First-principles data

## amorphous InGaZnO4 of low density (5.53 g/cm³), Zn atom (bonded to 3 O; to 4 O without the defect; 3.08 Å from the defect) at interstitial H (charge +1; as a hydroxyl; nearest metals Ga at 2.5 Å, In at 2.7 Å, In at 2.7 Å, In at 2.8 Å and Zn at 3.1 Å)
r2SCAN results
remark: such values missed their lab check; a learned potential made the glass
⁶⁷Zn quadrupole coupling constant (C_Q): 49.6 MHz
quadrupole asymmetry parameter η: 0.81